Pb$_3$Tb$_{14}$Se$_{24}$ [C2]; r²SCAN+rVV10; density 7.85 g cm⁻³; energy relative to competing phases 44 meV/atom
Sr3Al2O6 [P21/c]; r²SCAN+rVV10; density 3.79 g cm⁻³; energy relative to competing phases 104 meV/atom; cohesive energy E$_c$ 5.92 eV/atom
La$_3$RhSn$_2$ [Pnma]; r²SCAN+rVV10; density 7.13 g cm⁻³; energy relative to competing phases 1 meV/atom; cohesive energy E$_c$ 5.17 eV/atom; Fermi-level density of states 0.07 per eV per atom
InAsTe [Pnma]; r²SCAN+rVV10; density 5.81 g cm⁻³; energy relative to competing phases 69 meV/atom; cohesive energy E$_c$ 2.98 eV/atom [experimental value: InAsTe (cubic): density 6.1 g/cm³ (calculated from lattice parameter, X-ray diffraction)]
sodium trivanadate [P2$_1$/m]; r²SCAN+U; density 3.38 g cm⁻³; energy relative to competing phases -14 meV/atom
boron disulfide [P2$_1$/c]; r²SCAN+rVV10; density 2.04 g cm⁻³; energy relative to competing phases -49 meV/atom; cohesive energy E$_c$ 4.58 eV/atom [experimental value: BS2 (phase not stated): density 1.96 g/cm³]
Na$_3$VSe$_4$ [I$\bar{4}$3m]; r²SCAN; density 3.66 g cm⁻³; cohesive energy E$_c$ 3.33 eV/atom
Sr$_5$Tl$_3$ [I4/mcm]; r²SCAN+rVV10; density 5.67 g cm⁻³; energy relative to competing phases 23 meV/atom; Fermi-level density of states 0.62 per eV per atom
Cs$_2$NaAsBr$_6$ [Fm$\bar{3}$m]; r²SCAN+rVV10; density 4.22 g cm⁻³; energy relative to competing phases 25 meV/atom; cohesive energy E$_c$ 2.87 eV/atom
Li$_3$BaMg [Cmcm]; r²SCAN+rVV10; density 2.03 g cm⁻³; energy relative to competing phases 32 meV/atom; cohesive energy E$_c$ 1.78 eV/atom; Fermi-level density of states 0.68 per eV per atom
Sr$_5$Mo$_2$N$_7$ [P$\bar{1}$]; r²SCAN; density 4.84 g cm⁻³; energy relative to competing phases -12 meV/atom; cohesive energy E$_c$ 4.94 eV/atom
LaSnTe [P4/nmm]; r²SCAN; density 6.67 g cm⁻³; cohesive energy E$_c$ 4.40 eV/atom; Fermi-level density of states 0.557 per eV per atom
Ti$_3$Nb$_2$Mo [P2$_1$/m]; r²SCAN; density 6.93 g cm⁻³; energy relative to competing phases 23 meV/atom; cohesive energy E$_c$ 5.45 eV/atom; Fermi-level density of states 1.07 per eV per atom
Al$_4$C$_2$SeS [I$\bar{4}$]; r²SCAN; density 3.19 g cm⁻³; energy relative to competing phases 8 meV/atom; cohesive energy E$_c$ 5.02 eV/atom
Cu2GaO2(BO3) [P21/c]; r²SCAN; density 5.57 g cm⁻³; cohesive energy E$_c$ 5.02 eV/atom
Ba$_3$La$_8$AuF$_{32}$ [Cm]; GGA-PBEsol; density 5.67 g cm⁻³; energy relative to competing phases 76 meV/atom
(NF4)(BF4) [Pbcm]; r²SCAN+rVV10; density 2.53 g cm⁻³; energy relative to competing phases -151 meV/atom; cohesive energy E$_c$ 3.42 eV/atom
LaYO$_2$(O$_2$) [Cm]; r²SCAN+rVV10; density 5.77 g cm⁻³; energy relative to competing phases 27 meV/atom; cohesive energy E$_c$ 6.55 eV/atom
MnFeAl [P6$_3$/mmc]; r²SCAN; density 5.71 g cm⁻³; energy relative to competing phases 68 meV/atom; cohesive energy E$_c$ 3.99 eV/atom; Fermi-level density of states 0.28 per eV per atom
Cr$_7$OsN$_{16}$ [Pm]; r²SCAN; density 6.62 g cm⁻³; energy relative to competing phases 310 meV/atom; cohesive energy E$_c$ 4.75 eV/atom; Fermi-level density of states 0.21 per eV per atom
ZnBeO$_2$ [I$\bar{4}$2d]; r²SCAN; density 4.91 g cm⁻³; energy relative to competing phases 43 meV/atom; cohesive energy E$_c$ 4.98 eV/atom
TiTe [P63/mmc]; r²SCAN+rVV10; density 6.42 g cm⁻³; energy relative to competing phases 51 meV/atom; cohesive energy E$_c$ 4.49 eV/atom; Fermi-level density of states 0.41 per eV per atom
HfW$_2$N [P4/nmm]; r²SCAN; density 16.74 g cm⁻³; energy relative to competing phases 70 meV/atom; cohesive energy E$_c$ 7.66 eV/atom; Fermi-level density of states 0.46 per eV per atom
Li$_2$CuP [P6$_3$/mmc]; r²SCAN; density 3.37 g cm⁻³; energy relative to competing phases -56 meV/atom; cohesive energy E$_c$ 3.24 eV/atom; Fermi-level density of states 0.09 per eV per atom